Simulation summary

Calculations on CrPtCoO6 [C2/c] with r2SCAN+U yield a mean Bader atomic volume of cobalt of 8.1 Å^3, a mean Bader atomic volume of platinum of 11.6 Å^3, a mean Bader atomic volume of chromium of 6.7 Å^3 and a mean Bader atomic volume of oxygen of 10.8 Å^3. Calculations on CrRb2I5 [Cm] with HSE06 hybrid DFT yield a calculated bandgap energy of 1.5 eV. With r2SCAN meta-GGA, we obtain for Cu2UGe2 [I4/mmm] a U 6d projected DOS at the Fermi level (states/eV per U atom) of 0.31, a U 5f projected DOS at the Fermi level (states/eV per U atom) of 0.95, a Cu 3d projected DOS at the Fermi level (states/eV per Cu atom) of 0.066, a Ge 4s projected DOS at the Fermi level (states/eV per Ge atom) of 0.014 and a Ge 4p projected DOS at the Fermi level (states/eV per Ge atom) of 0.18. Calculations on TaMgBiO5 [P21/c] with r2SCAN shifted to the HSE06 gap yield a refractive index at 589 nm normal to the bc plane of 2.00, a refractive index nc at 589 nm of 2.01 and a RI at 589 nm (along b) of 2.04. With r2SCAN+rVV10, we obtain for SnAgGeTe3 [P21/m] an avg. Bader charge (Ag) of 0.11 e, an avg. Bader charge (Sn) of 0.68 e, an avg. Bader charge (Ge) of 0.39 e and an avg. Bader charge (Te) of -0.39 e. Calculations on PtRu2Ta3 [Pmma] with r2SCAN meta-GGA yield an E_form of -0.4 eV atom⁻¹. With r2SCAN meta-GGA, we obtain for Ga4Ag2Sr3 [C2/m] a n(Ag 4d) per atom summed over filled states of 9.8, an occupied Ag 4d band centre relative to EF of -5.02 eV, a n(Ga 4s) per atom summed over filled states of 1.4, an occupied Ga 4s band centre relative to EF of -6.12 eV, a n(Ga 4p) per atom summed over filled states of 2.7 and an occupied Ga 4p band centre relative to EF of -1.87 eV. Calculations on AuCu3-type YIn3 [Pm-3m] with r2SCAN meta-GGA yield an elastic constant C11 of 92.9 GPa, an elastic constant C12 of 44.5 GPa and an elastic constant C44 of 26.9 GPa.